Calculated properties

crystal, symmetry, case, functional, remark, result
PbZrO3, Imma, free carriers (electrons), r2SCAN + SOC, -, Seebeck coefficient S at T = 900 K and doping concentration 1e+18 cm⁻³ -516 μV K⁻¹; Seebeck coefficient S at T = 900 K and doping concentration 1e+19 cm⁻³ -320 μV K⁻¹; Seebeck coefficient S at T = 900 K and doping concentration 1e+20 cm⁻³ -144 μV K⁻¹
C16H6O8Pb2, C2/m, holes, HSE06 + SOC, -, Seebeck coefficient S at T = 900 K and doping concentration 1e+18 cm⁻³ 682 μV K⁻¹; Seebeck coefficient S at T = 900 K and doping concentration 1e+19 cm⁻³ 484 μV K⁻¹; Seebeck coefficient S at T = 900 K and doping concentration 1e+20 cm⁻³ 285 μV K⁻¹; Seebeck coefficient S at T = 900 K and doping concentration 1e+21 cm⁻³ 85 μV K⁻¹
Ag2SO4, I-42m, free carriers (electrons), HSE06 + SOC, -, Seebeck coefficient S at T = 900 K and doping concentration 1e+18 cm⁻³ -550 μV K⁻¹; Seebeck coefficient S at T = 900 K and doping concentration 1e+19 cm⁻³ -353 μV K⁻¹; Seebeck coefficient S at T = 900 K and doping concentration 1e+20 cm⁻³ -169 μV K⁻¹
BaSr2O3, Immm, free carriers (electrons), HSE06 + SOC, -, Seebeck coefficient S at T = 900 K and doping concentration 1e+18 cm⁻³ -654 μV K⁻¹; Seebeck coefficient S at T = 900 K and doping concentration 1e+19 cm⁻³ -456 μV K⁻¹; Seebeck coefficient S at T = 900 K and doping concentration 1e+20 cm⁻³ -263 μV K⁻¹; Seebeck coefficient S at T = 900 K and doping concentration 1e+21 cm⁻³ -97 μV K⁻¹
Ag2CdSnS4, Pm, free carriers (electrons), HSE06 + SOC, -, Seebeck coefficient S at T = 900 K and doping concentration 1e+18 cm⁻³ -196 μV K⁻¹; Seebeck coefficient S at T = 900 K and doping concentration 1e+19 cm⁻³ -221 μV K⁻¹; Seebeck coefficient S at T = 900 K and doping concentration 1e+20 cm⁻³ -110 μV K⁻¹
ordered AgTe0.5S0.5, Cmc2_1, free holes, HSE06 + SOC, -, Seebeck coefficient S at T = 900 K and doping concentration 1e+18 cm⁻³ -54 μV K⁻¹; Seebeck coefficient S at T = 900 K and doping concentration 1e+19 cm⁻³ -48 μV K⁻¹; Seebeck coefficient S at T = 900 K and doping concentration 1e+20 cm⁻³ 15 μV K⁻¹; Seebeck coefficient S at T = 900 K and doping concentration 1e+21 cm⁻³ 49 μV K⁻¹
La2AlN3, C2/c, free carriers (electrons), HSE06 + SOC, -, Seebeck coefficient S at T = 900 K and doping concentration 1e+18 cm⁻³ -684 μV K⁻¹; Seebeck coefficient S at T = 900 K and doping concentration 1e+19 cm⁻³ -486 μV K⁻¹; Seebeck coefficient S at T = 900 K and doping concentration 1e+20 cm⁻³ -291 μV K⁻¹; Seebeck coefficient S at T = 900 K and doping concentration 1e+21 cm⁻³ -120 μV K⁻¹
GaNbO4, P2/c, free carriers (electrons), r2SCAN + SOC, -, Seebeck coefficient S at T = 900 K and doping concentration 1e+18 cm⁻³ -784 μV K⁻¹; Seebeck coefficient S at T = 900 K and doping concentration 1e+19 cm⁻³ -586 μV K⁻¹; Seebeck coefficient S at T = 900 K and doping concentration 1e+20 cm⁻³ -389 μV K⁻¹; Seebeck coefficient S at T = 900 K and doping concentration 1e+21 cm⁻³ -202 μV K⁻¹
Zn2NBr, Pna21, holes, r2SCAN + SOC, -, Seebeck coefficient S at T = 900 K and doping concentration 1e+18 cm⁻³ 800 μV K⁻¹; Seebeck coefficient S at T = 900 K and doping concentration 1e+19 cm⁻³ 601 μV K⁻¹; Seebeck coefficient S at T = 900 K and doping concentration 1e+20 cm⁻³ 403 μV K⁻¹; Seebeck coefficient S at T = 900 K and doping concentration 1e+21 cm⁻³ 209 μV K⁻¹
Dy2O3, P-3m1, free holes, r2SCAN + SOC, -, Seebeck coefficient S at T = 900 K and doping concentration 1e+18 cm⁻³ 803 μV K⁻¹; Seebeck coefficient S at T = 900 K and doping concentration 1e+19 cm⁻³ 606 μV K⁻¹; Seebeck coefficient S at T = 900 K and doping concentration 1e+20 cm⁻³ 411 μV K⁻¹; Seebeck coefficient S at T = 900 K and doping concentration 1e+21 cm⁻³ 238 μV K⁻¹
SrAs2O6, P6_3/mcm, free holes, r2SCAN + SOC, "The holes are so heavy that they may hop rather than move in bands, which the calculation assumes", Seebeck coefficient S at T = 900 K and doping concentration 1e+18 cm⁻³ 910 μV K⁻¹; Seebeck coefficient S at T = 900 K and doping concentration 1e+19 cm⁻³ 712 μV K⁻¹; Seebeck coefficient S at T = 900 K and doping concentration 1e+20 cm⁻³ 513 μV K⁻¹; Seebeck coefficient S at T = 900 K and doping concentration 1e+21 cm⁻³ 315 μV K⁻¹
Al2CS, I-42d, free carriers (electrons), r2SCAN + SOC, -, Seebeck coefficient S at T = 900 K and doping concentration 1e+18 cm⁻³ -522 μV K⁻¹; Seebeck coefficient S at T = 900 K and doping concentration 1e+19 cm⁻³ -328 μV K⁻¹; Seebeck coefficient S at T = 900 K and doping concentration 1e+20 cm⁻³ -166 μV K⁻¹
Na2Pt(OH)6, P-3, free carriers (electrons), HSE06 + SOC, -, Seebeck coefficient S at T = 900 K and doping concentration 1e+18 cm⁻³ -784 μV K⁻¹; Seebeck coefficient S at T = 900 K and doping concentration 1e+19 cm⁻³ -586 μV K⁻¹; Seebeck coefficient S at T = 900 K and doping concentration 1e+20 cm⁻³ -388 μV K⁻¹; Seebeck coefficient S at T = 900 K and doping concentration 1e+21 cm⁻³ -196 μV K⁻¹
HgCd2SeS2, Cmc2_1, free holes, HSE06 + SOC, -, Seebeck coefficient S at T = 900 K and doping concentration 1e+18 cm⁻³ 698 μV K⁻¹; Seebeck coefficient S at T = 900 K and doping concentration 1e+19 cm⁻³ 500 μV K⁻¹; Seebeck coefficient S at T = 900 K and doping concentration 1e+20 cm⁻³ 307 μV K⁻¹; Seebeck coefficient S at T = 900 K and doping concentration 1e+21 cm⁻³ 139 μV K⁻¹
Li2PO2N, Cmc2_1, free carriers (electrons), r2SCAN + SOC, -, Seebeck coefficient S at T = 900 K and doping concentration 1e+18 cm⁻³ -572 μV K⁻¹; Seebeck coefficient S at T = 900 K and doping concentration 1e+19 cm⁻³ -375 μV K⁻¹; Seebeck coefficient S at T = 900 K and doping concentration 1e+20 cm⁻³ -190 μV K⁻¹; Seebeck coefficient S at T = 900 K and doping concentration 1e+21 cm⁻³ -90 μV K⁻¹
Li2C6H4O8S2·2H2O, P-1, free holes, HSE06 + SOC, "The holes are so heavy that they may hop rather than move in bands, which the calculation assumes", Seebeck coefficient S at T = 900 K and doping concentration 1e+18 cm⁻³ 766 μV K⁻¹; Seebeck coefficient S at T = 900 K and doping concentration 1e+19 cm⁻³ 568 μV K⁻¹; Seebeck coefficient S at T = 900 K and doping concentration 1e+20 cm⁻³ 368 μV K⁻¹; Seebeck coefficient S at T = 900 K and doping concentration 1e+21 cm⁻³ 160 μV K⁻¹